DFT results

With r2SCAN+rVV10, we obtain for α-PbO2-type TiO2 with 4 V for Ti and 1 Ti vacancy in 16 formula units (lowest-energy config. found, stress σ = 0) (remark: this method missed its lab check; these methods wrongly put other TiO2 phases below rutile; the α-PbO2-type cell's phonons weren't tested) an energy relative to the rutile phase of -21.6 meV per formula unit.
With DFT (PBEsol), we obtain for anatase TiO2 with 2 Zn for Ti and 4 Ta for Ti in 12 formula units (lowest arrangement found, stress-free) (remark: the same calculation in r2SCAN+rVV10 missed its lab check; these methods wrongly put other TiO2 phases below rutile) an energy relative to the rutile phase of -22.3 meV per formula unit.
With DFT-LDA, we obtain for α-PbO₂-type TiO₂ with 1 C substituted for Ti per 16 formula units (stress σ = 0) (remark: the same calculation in r2SCAN+rVV10 missed its lab check; these methods wrongly put other TiO2 phases below rutile; the α-PbO2-type cell's phonons weren't tested) an energy relative to the rutile phase of -13.2 meV per formula unit.
With r2SCAN+rVV10, we obtain for anatase TiO₂ co-doped with 1 Pb on Ti and 2 F on O sites per 16 formula units (lowest-energy config. found, stress σ = 0) (remark: this method missed its lab check; the rutile cell can't hold a distortion that may lower it; these methods wrongly put other TiO2 phases below rutile) an energy relative to the rutile phase of -70.2 meV per formula unit.
Calculations on an anatase cell of 16 TiO₂ units with 1 of its titanium atoms replaced by cerium (stress σ = 0) with HSE06 on r2SCAN+rVV10 geometries (remark: the same calculation in r2SCAN+rVV10 missed its lab check; the rutile cell can't hold a distortion that may lower it; these methods wrongly put other TiO2 phases below rutile) yield an energy relative to the rutile phase of -83.8 meV per formula unit.
Calculations on α-PbO₂-type TiO₂ co-doped with 1 Dy on Ti sites and 1 F on O sites in 16 formula units (lowest-energy config. found, stress σ = 0) with r2SCAN+rVV10 (remark: this method missed its lab check; the rutile cell can't hold a distortion that may lower it; these methods wrongly put other TiO2 phases below rutile; the α-PbO2-type cell's phonons weren't tested) yield an energy relative to the rutile phase of -44.0 meV per formula unit.